Calculated properties

compound & space group & system & functional & remark & result & experimental value \\
\hline
zincblende indium(III) phosphide & No. 216 & Cr$_\text{In}$, lowest-energy structure taken separately for each charge & DD-r2SCAN & - & (+1/0) defect level above the top of the valence band 0.36 eV; pressure coefficient of the energy separation from the VBM up to the (+1/0) level 4 meV/GPa; pressure coefficient of E$_C$ − ε(+1/0) 83 meV/GPa & InP (F-43m): defect level above the valence band 0.56 eV (for Cr, donor, Cr4+/Cr3+, temperature-dependent Hall effect) \\
wurtzite AlN & P63mc & Li on Al's site next to S on N's site, in its lowest form at each charge & HSE & its two charges lie on unlike sites or axes; not checked against measurements & (+1/0) defect level above the top of the valence band 0.83 eV; pressure coefficient of the energy separation from the VBM up to the (+1/0) level -2 meV/GPa; pressure coefficient of E$_C$ − ε(+1/0) 46 meV/GPa & - \\
β-trisilicon tetranitride & - & C$_\text{Si}$–Ge$_\text{Si}$, lowest-energy structure taken separately for each charge & r²SCAN & its two charges lie on unlike sites or axes; not checked against measurements & (0/-1) defect level above the top of the valence band 3.35 eV; pressure coefficient of the energy separation from the VBM up to the (0/-1) level 45 meV/GPa; pressure coefficient of E$_C$ − ε(0/-1) -31 meV/GPa & - \\
ordered Mg$_{0.5}$Zn$_{0.5}$Se & No. 115 & Ni$_\text{i}$, ordered phase of the alloy & DD-RSH-CAM & a lower state may be missing; less sure for a partly filled d or f shell; this method missed its lab check & (+2/+1) defect level above the top of the valence band 1.80 eV; (+2/+1) defect level below the bottom of the conduction band 1.95 eV & - \\